First-principles data

P21/m TaSe3(10-1) on P42/mbc PdSe(100) by r2SCAN+rVV10 (remark: this method failed a lab check: work of separation) -> work per unit area to separate the interface into two free surfaces 0.60 J/m²
Pnma Ni2Ge(100) on P-1 HfZrO4(001) [baddeleyite (001)] by r2SCAN+rVV10 (remark: this method failed a lab check: work of separation) -> work per unit area to separate the interface into two free surfaces 1.27 J/m²
Si0.75Ge0.25/Si(001) heterojunction with Te on an interfacial Ge or Si site, 1.69×10¹⁴ cm⁻² by r²SCAN (remark: the alloy is an ordered stand-in) -> energy on the substitutional site in the interior of Si relative to the main interface site 0.05 eV, relative energy ΔE (Si site, Si atomic layer 6, main interface site = 0) 0.05 eV, energy at the substitutional site in the third Si atomic layer relative to the main interface site 0.00 eV, ΔE (substituting for Si in Si atomic layer 2, relative to the main interface site) 0.04 eV, relative energy when substituting for Si in the first Si atomic layer (main interface site = 0) 0.08 eV, ΔE (substituting for Ge in Si0.75Ge0.25 atomic layer 2, relative to the main interface site) 0.06 eV
Ag2MoO4(110) (Fd-3m) covered by WSi2(001) (I4/mmm) by r2SCAN+rVV10 with HSE06 band edges (remark: this method failed a lab check: a barrier's change between two metals on one substrate) -> n-type Schottky barrier 1.72 eV, p-type Schottky barrier 1.78 eV
C segregated at the SiO2/Si(001) interface on the Si site, graded interface model, 1.69×10¹⁴ cm⁻² by HSE (remark: energies inside the oxide are probably several eV too high; an idealized interface; this method failed its lab check) -> energy on the substitutional site in the interior of Si relative to the main interface site 0.67 eV, ΔE (substituting for Si in Si atomic layer 2, relative to the main interface site) 0.00 eV, relative energy (Si site in bulk-like SiO2 vs. main interface site) 5.55 eV
K0.5Ag0.5NbO3/Ca0.5Pb0.5SnO3 on Ca0.5Pb0.5SnO3(001) by a dielectric-dependent hybrid + spin-orbit coupling -> VBO (K0.5Ag0.5NbO3 relative to Ca0.5Pb0.5SnO3) -0.334 eV, theoretical Eg(K0.5Ag0.5NbO3) 2.704 eV, theoretical Eg(Ca0.5Pb0.5SnO3) 3.340 eV
ZrPtGe(001) (Pnma) on SrMg2As2(0001) (P-3m1) by r2SCAN+rVV10 (remark: this method failed a lab check: work of separation) -> work per unit area to separate the interface into two free surfaces 1.69 J/m²
P63/mmc SrAgP(10-10) on P42/mnm MnO2(100) by r2SCAN+rVV10 -> work per unit area to separate the interface into two free surfaces 0.83 J/m², minimum atom–atom distance between film and substrate 2.09 angstrom, interfacial dipole -3.27 eV
Sc2O3(100) (Ia-3) on GaN(100) (F-43m) by r2SCAN+rVV10 -> work per unit area to separate the interface into two free surfaces 2.89 J/m², minimum atom–atom distance between film and substrate 1.81 angstrom, interfacial dipole -0.99 eV
ZrRh3(100) (Pm-3m) on Cu2ZnSiTe4(001) (I-42m) by r2SCAN+rVV10 -> minimum atom–atom distance between film and substrate 2.54 angstrom, interfacial dipole 0.07 eV
Cl_i at the SiO2/Si(111) interface (abrupt interface model), 1.95×10¹⁴ cm⁻² by HSE (remark: another sort of site lies lower; includes band bending; a lone dopant may differ; an idealized interface; this method failed its lab check) -> upward shift of the SiO2 band edges relative to silicon caused by the dopant 0.21 eV
Sc(0001) on orthorhombic perovskite-structured LaScO3(001) by r2SCAN+rVV10 (remark: this method failed a lab check: a work of adhesion's change between two substrates) -> reversible work per unit area to separate the interface into two free surfaces 2.13 J/m², interfacial work of adhesion (bounded above by 2γ of the metal) 2.13 J/m², contact angle θ 65 degrees